Simulation summary

LDA run on HgMnCd2Te4 (space group Pmm2, orthorhombic), Bi_Mn center, substitution level 1/4 (remark: doubtful: it includes the strain energy of another functional's geometry) finished: energy of substitution = 1.04 eV
r2SCAN+D3(BJ)+SOC run on Zn3BeTe4 (space group P-43m, cubic), Cd_Zn center, substitution level 1/12 (remark: doubtful: it includes the strain energy of another functional's geometry) finished: energy of substitution = 0.16 eV
LDA run on thortveitite-type In2Ge2O7 (space group C2/m), B substituting for Ge, 1 in 6 (remark: doubtful: it includes the strain energy of another functional's geometry) finished: energy of substitution = 0.13 eV
PBEsol run on Cu3Pt5 (space group P1, triclinic), Pd_Pt center (site 4 of 5), substitution level 1/15 finished: energy of substitution = 0.02 eV
HSE06 run on CoSc2Mg (space group P4/mmm, tetragonal), Zr_Sc center, substitution level 1/16 (remark: doubtful: it includes the strain energy of another functional's geometry) finished: energy of substitution = 0.26 eV
r2SCAN+SOC run on Cu8Y3Mg (space group Cm, monoclinic), Pd_Cu center (site 3 of 4), substitution level 1/24 (remark: doubtful: it includes the strain energy of another functional's geometry) finished: energy of substitution = -1.11 eV
r²SCAN run on InZnLa (space group P6_3mc, hexagonal), Ag_Zn center, substitution level 1/8 finished: energy of substitution = 0.39 eV
mBEEF run on Si (space group Ia-3), Ag substituting for Si, 1 in 64 (remark: doubtful: it includes the strain energy of another functional's geometry) finished: energy of substitution = 1.67 eV
LDA run on titanite-type CaGe2O5 (space group C2/c, monoclinic), Ir_Ca center, substitution level 1/4 (remark: doubtful: it includes the strain energy of another functional's geometry) finished: energy of substitution = 9.27 eV
r2SCAN+rVV10 run on Al4CuMo (space group P4/mmm, tetragonal), Fe_Cu center, substitution level 1/4 finished: energy of substitution = 0.99 eV
r2SCAN+D3(BJ) run on ordered Ga0.875Al0.125Se0.75S0.25 (space group P3m1, trigonal), Te_S center (next to 3 Ga), substitution level 1/6 finished: energy of substitution = 0.81 eV
PET-OMAD-S (machine-learned potential) run on Sn2AsTe (space group P-3m1, trigonal), P_Te center (site 2 of 2), substitution level 1/9 finished: energy of substitution = 0.62 eV
HSE06 run on AlCuSeTe (space group I2_12_12_1, orthorhombic), Sb_Se center, substitution level 1/8 (remark: doubtful: it includes the strain energy of another functional's geometry) finished: energy of substitution = 2.30 eV
r²SCAN run on LiSr3Ru2O9 (space group P-3), W substituting for Sr (site 1 of 2), 1 in 9 (remark: doubtful: the cell's symmetry or starting geometry may have kept it from a lower structure) finished: energy of substitution = 4.60 eV
PBEsol run on Al2Pt3La (space group P6/mmm, hexagonal), Pb_Al center, substitution level 1/12 finished: energy of substitution = 2.56 eV
vdW-DF-cx run on chalcopyrite CdSiAs2, Hg_Cd center, substitution level 1/10 (remark: doubtful: it includes the strain energy of another functional's geometry) finished: energy of substitution = 0.47 eV
r2SCAN+rVV10 run on double perovskite NbAlSr2O6, Na_Nb center, substitution level 1/4 finished: energy of substitution = 13.77 eV
mBEEF run on Co3CrTa2 (space group R-3m, rhombohedral), Ni_Co center, substitution level 1/12 (remark: doubtful: it includes the strain energy of another functional's geometry) finished: energy of substitution = 0.05 eV
PET-OMat-S (machine-learned potential) run on GeClBr (space group Pmn2_1, orthorhombic), Au_Ge center, substitution level 1/8 (remark: doubtful: it includes the strain energy of another functional's geometry) finished: energy of substitution = 1.57 eV
AM05 run on Al7Mg2Ba3 (space group R-3m, rhombohedral), Si_Al center (6-fold site), substitution level 1/28 (remark: doubtful: it includes the strain energy of another functional's geometry) finished: energy of substitution = -0.13 eV
r²SCAN run on YV6Sn6 (space group P6/mmm), Sb substituting for Sn (6-fold site), 1 in 18 finished: energy of substitution = -0.30 eV
SevenNet-0+D3(BJ) (machine-learned potential) run on CsB2TaO6 (space group Pmn2_1, orthorhombic), Nb_Ta center, substitution level 1/4 finished: energy of substitution = 1.31 eV
HSE06 run on Ga2Al3N5 (space group Imm2), Sn substituting for Al (site 2 of 2), 1 in 15 (remark: doubtful: it includes the strain energy of another functional's geometry) finished: energy of substitution = 5.80 eV
LDA run on Hg6SSe5 (space group C2, monoclinic), I_Se center (site 2 of 3), substitution level 1/15 (remark: doubtful: it includes the strain energy of another functional's geometry) finished: energy of substitution = 0.06 eV